First-principles data

AlGa3Sb2PN (space group #6) by r2SCAN+SOC => density of states within about 0.4 eV of the Fermi level 0.092 states/eV per atom, energy of mixing from Ga3AlSb3N and Ga3AlP3N in the Pmm2 structure 14.33 meV/atom
PtHfSrBaO6 (space group #8) by MACE-MPA-0 (machine-learned potential) => highest zone-centre vibration of the computed cell 727.3 cm⁻¹, energy of mixing from Sr2HfPtO6 and Ba2HfPtO6 in the C2/m structure 10.48 meV/atom
Zn3HgSnS3Te2 (space group #8) by r2SCAN => volume 26 Å³/atom
AlBN2 (space group #156), P = 10 GPa by PET-OMat-S (machine-learned potential) => volume 8 Å³/atom
Zn7CaO8 (space group #156) by rigid-ion Morse (force field) => lowest optical phonon at the zone centre (negative if imaginary) 89.13 cm⁻¹
rock-salt InSe (space group #225) by r2SCAN => lattice constant a 5.869 Å, density 6.367 g/cm³, mean distance to the nearest neighbour 2.935 Å, mean distance from In to its 6 nearest neighbours 2.935 Å; vs experiment: InSe (phase not stated): density = 5.55 g/cm³
Ti3Ru4Al (space group R-3m) by r2SCAN => density of states within about 0.2 eV of the Fermi level 0.514 states/eV per atom
Mo5Cu (space group #65), keeping the TiMo5 lattice by r2SCAN => mean distance to the nearest neighbour 2.692 Å, mean distance from the Cu site to its 8 nearest neighbours 2.753 Å